We ran PET-MAD-S 1.6 (machine-learned potential) on monoclinic Lu2SrF8 [C2/m] and found that its G_Hill is 35.05 GPa, its polycrystalline Young's modulus (Hill) is 93.46 GPa, its maximum zone-centre vibrational frequency of the computational cell is 456.0 1/cm, its Hill-averaged Poisson ratio is 0.333, its longitudinal wave speed cL in a polycrystal is 4.464 km s⁻¹ and its polycrystalline shear wave velocity is 2.233 km s⁻¹. When BaPd2Zn2 [Fmmm] is calculated with r²SCAN (remark: doubtful: the cells may differ in a second way, such as a distortion that only some of them made, so their differences needn't come from the stated change), the G_Hill is 20.15 GPa and the polycrystalline Young's modulus (Hill) is 54.53 GPa. When Cs2MgCl4 [I4/mmm] is calculated with LDA, the G_Hill is 10.30 GPa, the polycrystalline Young's modulus (Hill) is 27.50 GPa, the second-order elastic constant C11 is 51.28 GPa, the second-order elastic constant C12 is 16.15 GPa, the second-order elastic constant C13 is 15.42 GPa and the second-order elastic constant C33 is 53.62 GPa. When orthorhombic Ni5Co2Fe [Cmmm] is calculated with MEAM (force field), the G_Hill is 88.54 GPa, the polycrystalline Young's modulus (Hill) is 230.9 GPa, the maximum zone-centre vibrational frequency of the computational cell is 315.3 1/cm, the mixing energy relative to Co3Ni5 and Fe3Ni5 in the Cmmm structure is 0.192 meV/atom, the Hill-averaged Poisson ratio is 0.304 and the longitudinal wave speed cL in a polycrystal is 6.006 km s⁻¹. When hexagonal AlZrHf [P63/mmc] is calculated with PET-OMAD-S (machine-learned potential), the G_Hill is 55.08 GPa, the polycrystalline Young's modulus (Hill) is 140.8 GPa, the second-order elastic constant C11 is 186.8 GPa, the second-order elastic constant C12 is 88.74 GPa, the second-order elastic constant C13 is 51.79 GPa and the second-order elastic constant C33 is 195.9 GPa. When tetragonal ordered Hf0.5Zr2.5Ru2 [P4/mmm] is calculated with PET-OMAD-S (machine-learned potential), the G_Hill is 64.89 GPa, the polycrystalline Young's modulus (Hill) is 170.0 GPa, the second-order elastic constant C11 is 282.3 GPa, the second-order elastic constant C12 is 91.04 GPa, the second-order elastic constant C13 is 94.05 GPa and the second-order elastic constant C33 is 224.3 GPa. When Pb3S2Se [Immm] is calculated with PBEsol, the G_Hill is 31.50 GPa, the polycrystalline Young's modulus (Hill) is 79.95 GPa, the Hill-averaged Poisson ratio is 0.269, the longitudinal wave speed cL in a polycrystal is 3.540 km s⁻¹ and the polycrystalline shear wave velocity is 1.990 km s⁻¹. We ran PET-OMAD-S (machine-learned potential) on monoclinic Nb3Sc2C4 [C2/m] and found that its G_Hill is 116.9 GPa, its polycrystalline Young's modulus (Hill) is 288.9 GPa, its Hill-averaged Poisson ratio is 0.235, its longitudinal wave speed cL in a polycrystal is 7.466 km s⁻¹, its polycrystalline shear wave velocity is 4.392 km s⁻¹ and its Debye temperature derived from elastic moduli is 621.5 K. When orthorhombic Al6AgIn5Ti4 [Fmmm] is calculated with MACE-MPA-0 (machine-learned potential), the G_Hill is 45.51 GPa, the polycrystalline Young's modulus (Hill) is 115.7 GPa, the maximum zone-centre vibrational frequency of the computational cell is 282.7 1/cm, the mixing energy relative to Ti2Ag3Al3 and Ti2In3Al3 in the Pmmm structure is -27.21 meV/atom, the Hill-averaged Poisson ratio is 0.271 and the longitudinal wave speed cL in a polycrystal is 4.904 km s⁻¹. When Rb2SrSnTe4 [I-42m] is calculated with PBEsol, the G_Hill is 5.01 GPa, the polycrystalline Young's modulus (Hill) is 13.63 GPa, the second-order elastic constant C11 is 29.52 GPa, the second-order elastic constant C12 is 5.14 GPa and the second-order elastic constant C13 is 9.59 GPa. We ran PET-OMat-S (machine-learned potential) on triclinic Al2Ga3InN3AsP2 [P1] and found that its G_Hill is 43.06 GPa, its polycrystalline Young's modulus (Hill) is 111.3 GPa, its maximum zone-centre vibrational frequency of the computational cell is 512.1 1/cm, its mixing energy relative to Ga4Al2N3AsP2 and In4Al2N3AsP2 in the R3 structure is 42.97 meV/atom, its Hill-averaged Poisson ratio is 0.292 and its Vickers hardness (empirical model) is 6.503 GPa. When tetragonal RhLaMgGe2 [I-4m2] is calculated with PET-OMat-S (machine-learned potential), the G_Hill is 48.90 GPa, the polycrystalline Young's modulus (Hill) is 124.3 GPa, the second-order elastic constant C11 is 134.7 GPa, the second-order elastic constant C12 is 68.11 GPa, the second-order elastic constant C13 is 64.01 GPa and the second-order elastic constant C33 is 153.2 GPa. When orthorhombic Zn2Ag9Sr3 [Immm] is calculated with PET-OMAD-S (machine-learned potential), the G_Hill is 18.97 GPa, the polycrystalline Young's modulus (Hill) is 51.45 GPa and the Hill-averaged Poisson ratio is 0.356. When trigonal Zn5CdSe4S2 [P31m] is calculated with SevenNet-l3i5 (machine-learned potential), the G_Hill is 21.34 GPa, the polycrystalline Young's modulus (Hill) is 57.08 GPa, the second-order elastic constant C11 is 87.91 GPa, the second-order elastic constant C12 is 48.34 GPa, the second-order elastic constant C13 is 37.31 GPa and the second-order elastic constant C33 is 105.0 GPa. We ran rVV10 on monoclinic ordered SnPtS0.5Se3.5 [Cm] and found that its G_Hill is 22.90 GPa, its polycrystalline Young's modulus (Hill) is 58.11 GPa and its Hill-averaged Poisson ratio is 0.269. When tetragonal ordered AlP0.5As0.5 [P4/mmm] is calculated with MACE-MPA-0 (machine-learned potential), the G_Hill is 47.23 GPa, the polycrystalline Young's modulus (Hill) is 122.0 GPa, the second-order elastic constant C11 is 157.2 GPa, the second-order elastic constant C12 is 78.30 GPa, the second-order elastic constant C13 is 57.05 GPa and the second-order elastic constant C33 is 176.4 GPa. We ran PET-OMat-S (machine-learned potential) on orthorhombic SnAuAg2 [Cmcm] and found that its G_Hill is 13.18 GPa, its polycrystalline Young's modulus (Hill) is 37.41 GPa, its maximum zone-centre vibrational frequency of the computational cell is 142.8 1/cm, its Hill-averaged Poisson ratio is 0.419, its longitudinal wave speed cL in a polycrystal is 2.931 km s⁻¹ and its polycrystalline shear wave velocity is 1.096 km s⁻¹. We ran PBEsol on orthorhombic Au2Ag2AsF [Fdd2] and found that its G_Hill is 8.13 GPa, its polycrystalline Young's modulus (Hill) is 23.60 GPa, its Hill-averaged Poisson ratio is 0.452, its longitudinal wave speed cL in a polycrystal is 2.924 km s⁻¹, its polycrystalline shear wave velocity is 0.864 km s⁻¹ and its Debye temperature derived from elastic moduli is 112.1 K. When orthorhombic GaZn2LaGe [Imm2] is calculated with PET-MAD-S 1.6 (machine-learned potential), the G_Hill is 35.33 GPa, the polycrystalline Young's modulus (Hill) is 91.02 GPa, the Hill-averaged Poisson ratio is 0.288, the longitudinal wave speed cL in a polycrystal is 4.107 km s⁻¹, the polycrystalline shear wave velocity is 2.241 km s⁻¹ and the Debye temperature derived from elastic moduli is 276.7 K. When trigonal AlSrSi2 [P-3m1] is calculated with MACE-MPA-0 (machine-learned potential), the G_Hill is 28.90 GPa, the polycrystalline Young's modulus (Hill) is 74.35 GPa, the second-order elastic constant C11 is 98.16 GPa, the second-order elastic constant C12 is 38.18 GPa, the second-order elastic constant C13 is 40.27 GPa and the second-order elastic constant C33 is 88.24 GPa. When Rb2In2As2O [C2/m] is calculated with PBEsol, the G_Hill is 17.59 GPa, the polycrystalline Young's modulus (Hill) is 43.59 GPa, the Hill-averaged Poisson ratio is 0.239, the longitudinal wave speed cL in a polycrystal is 3.217 km s⁻¹, the polycrystalline shear wave velocity is 1.884 km s⁻¹ and the Debye temperature derived from elastic moduli is 207.0 K. We ran PET-OMat-S (machine-learned potential) on tetragonal Co2Cr2V3Nb [I4mm] and found that its G_Hill is 57.78 GPa, its polycrystalline Young's modulus (Hill) is 157.6 GPa, its maximum zone-centre vibrational frequency of the computational cell is 324.7 1/cm, its mixing energy relative to V2CrCo and Nb2CrCo in the P4/mmm structure is 29.92 meV/atom, its Hill-averaged Poisson ratio is 0.364 and its longitudinal wave speed cL in a polycrystal is 5.970 km s⁻¹. We ran PET-OMat-S (machine-learned potential) on monoclinic HfBaP2 [C2/m] and found that its G_Hill is 44.83 GPa, its polycrystalline Young's modulus (Hill) is 111.8 GPa, its Hill-averaged Poisson ratio is 0.247, its longitudinal wave speed cL in a polycrystal is 4.586 km s⁻¹, its polycrystalline shear wave velocity is 2.659 km s⁻¹ and its Debye temperature derived from elastic moduli is 301.5 K. When monoclinic ordered CuInS1.5Te0.5 [C2] is calculated with PET-MAD-S 1.6 (machine-learned potential), the G_Hill is 23.05 GPa, the polycrystalline Young's modulus (Hill) is 61.62 GPa and the Hill-averaged Poisson ratio is 0.337. We ran PET-OMat-S (machine-learned potential) on cubic AlFeMnV [F-43m] and found that its G_Hill is 103.7 GPa, its polycrystalline Young's modulus (Hill) is 262.1 GPa, its second-order elastic constant C11 is 300.8 GPa, its second-order elastic constant C12 is 126.7 GPa, its second-order elastic constant C44 is 116.6 GPa and its Hill-averaged Poisson ratio is 0.264. When tetragonal Pd3ScYMg [I4/mmm] is calculated with MACE-MPA-0 (machine-learned potential), the G_Hill is 28.55 GPa, the polycrystalline Young's modulus (Hill) is 77.41 GPa, the maximum zone-centre vibrational frequency of the computational cell is 264.5 1/cm, the mixing energy relative to MgSc2Pd3 and MgY2Pd3 in the P4/mmm structure is 15.49 meV/atom, the Hill-averaged Poisson ratio is 0.355 and the longitudinal wave speed cL in a polycrystal is 4.257 km s⁻¹. We ran PET-OMAD-S (machine-learned potential) on trigonal ordered K0.5Na0.5CdSb [P-3m1] and found that its G_Hill is 13.05 GPa, its polycrystalline Young's modulus (Hill) is 32.96 GPa, its second-order elastic constant C11 is 61.81 GPa, its second-order elastic constant C12 is 21.84 GPa, its second-order elastic constant C13 is 13.47 GPa and its second-order elastic constant C33 is 20.95 GPa. We ran PET-OMat-S (machine-learned potential) on monoclinic Ga3SiCP3 [Pm] and found that its G_Hill is 61.48 GPa, its polycrystalline Young's modulus (Hill) is 151.1 GPa, its maximum zone-centre vibrational frequency of the computational cell is 567.0 1/cm, its Hill-averaged Poisson ratio is 0.229, its Vickers hardness (empirical model) is 9.283 GPa and its longitudinal wave speed cL in a polycrystal is 6.598 km s⁻¹. When Rb8Na4BiAs3 [Imm2] is calculated with MACE-MPA-0 (machine-learned potential), the G_Hill is 6.35 GPa, the polycrystalline Young's modulus (Hill) is 15.64 GPa, the maximum zone-centre vibrational frequency of the computational cell is 147.2 1/cm, the mixing energy relative to Rb2NaBi and Rb2NaAs in the P63/mmc structure is 8.308 meV/atom, the Hill-averaged Poisson ratio is 0.233 and the longitudinal wave speed cL in a polycrystal is 2.402 km s⁻¹. We ran EAM (force field) on tetragonal CoMo2Ti3 [P4/mmm] and found that its G_Hill is 67.72 GPa, its polycrystalline Young's modulus (Hill) is 177.2 GPa, its second-order elastic constant C11 is 224.3 GPa, its second-order elastic constant C12 is 123.7 GPa, its second-order elastic constant C13 is 125.8 GPa and its second-order elastic constant C33 is 192.1 GPa. We ran PBEsol on monoclinic CdK2SbH [P21/m] and found that its G_Hill is 10.63 GPa, its polycrystalline Young's modulus (Hill) is 26.81 GPa, its Hill-averaged Poisson ratio is 0.261, its longitudinal wave speed cL in a polycrystal is 2.981 km s⁻¹ and its polycrystalline shear wave velocity is 1.694 km s⁻¹. We ran PET-OMat-S (machine-learned potential) on orthorhombic ordered Zr1.5Ti0.5TaGe2 [Amm2] and found that its G_Hill is 82.66 GPa, its polycrystalline Young's modulus (Hill) is 207.9 GPa, its mixing energy relative to Ti2TaGe2 and Zr2TaGe2 in the P4/mbm structure is 14.46 meV/atom, its Hill-averaged Poisson ratio is 0.258, its longitudinal wave speed cL in a polycrystal is 5.313 km s⁻¹ and its polycrystalline shear wave velocity is 3.036 km s⁻¹.